Computed values

Q: What does the study of a defect (r2SCAN, against HSE06's band edges, with one trapped carrier's self-interaction removed) give for the point defect Be_Al in w-aluminum nitride?
A: The E_peak of the acceptor emission is 3.14 eV and the defect formation energy E_f (EF at midgap, most favorable chemical potentials) is 0.98 eV.